First-principles data

L21 AlCu2Sc, neutral aluminum on the copper site, simulation box of 32 atoms by DFT-LDA -> electronic DOS in a window of about ±0.4 eV centered on the Fermi energy 0.334 states/eV per atom